DFT results

| Compound | Symmetry | Method | Remark | Result |
|---|---|---|---|---|
| SrBiS2F | P4/nmm | HSE06 + spin-orbit coupling | - | Seebeck coefficient Sa of the undoped material at 300 K -282 μV K⁻¹ |
| AgMnO4 | P21/c | r2SCAN + spin-orbit coupling | The undoped crystal's own electrons and holes change the coefficient by 10 μV/K or more up to 10¹⁸ per cm³ at 600 K and up to 10²⁰ at 900 K, and the second set's often at heavier doping and lower temperature too. Those values hang on the gap, and on giving electrons and holes the same relaxation time. r2SCAN usually makes a gap too narrow. HSE06 gives these bands a gap of 1.41 eV | Seebeck coefficient α (undoped, direction of maximum σ, T = 300 K) 418 μV K⁻¹; thermoelectric power of the undoped crystal along its second-best conducting axis at 900 K -16 μV K⁻¹; S (undoped, third-best conducting axis, 300 K) 223 μV K⁻¹ |
| Bi2Sb2S3 | R-3m | r2SCAN + spin-orbit coupling | The undoped crystal's own electrons and holes change the coefficient by 10 μV/K or more up to 10¹⁸ per cm³ at 300 K, up to 10²⁰ at 600 K and up to 10²⁰ at 900 K, and the second set's often at heavier doping and lower temperature too. Those values, of which some even have their sign reversed, hang on the gap, and on giving electrons and holes the same relaxation time. r2SCAN usually makes a gap too narrow. HSE06 gives these bands a gap of 0.20 eV | intrinsic Scc(300 K) 1 μV K⁻¹ |
| Ba2MgAs2 | Cmc21 | HSE06 + spin-orbit coupling | - | undoped Seebeck coefficient at 600 K -380 μV K⁻¹ |
| SrInAsO | P63mc | r2SCAN + spin-orbit coupling | - | Seebeck coefficient Sa of the undoped material at 600 K -490 μV K⁻¹; intrinsic Scc(600 K) -1062 μV K⁻¹ |
| Cu2HfSe3 | C2/m | r2SCAN + spin-orbit coupling | The undoped crystal's own electrons and holes change the coefficient by 10 μV/K or more up to 10¹⁸ per cm³ at 600 K and up to 10¹⁹ at 900 K, and the second set's often at heavier doping and lower temperature too. Those values, of which some even have their sign reversed, hang on the gap, and on giving electrons and holes the same relaxation time. r2SCAN usually makes a gap too narrow | S (undoped, third-best conducting axis, 300 K) -187 μV K⁻¹; S (undoped, third-best conducting axis, 600 K) -105 μV K⁻¹; S (undoped, third-best conducting axis, 900 K) 7 μV K⁻¹ |
| Nb5Ga13 | Cmmm | r2SCAN + spin-orbit coupling | The undoped crystal's own electrons and holes change the coefficient by 10 μV/K or more up to 10²¹ per cm³ at 300 K, up to 10²¹ at 600 K and up to 10²¹ at 900 K, and the second set's often at heavier doping and lower temperature too. Those values hang on the overlap, and on giving electrons and holes the same relaxation time. HSE06 gives these bands no gap | intrinsic Scc(300 K) 8 μV K⁻¹; intrinsic Scc(600 K) 15 μV K⁻¹; intrinsic Scc(900 K) 22 μV K⁻¹ |
| BaIrIn4 | Pmma | HSE06 + spin-orbit coupling | - | undoped Seebeck coefficient at 300 K 4 μV K⁻¹; undoped Seebeck coefficient at 600 K 9 μV K⁻¹ |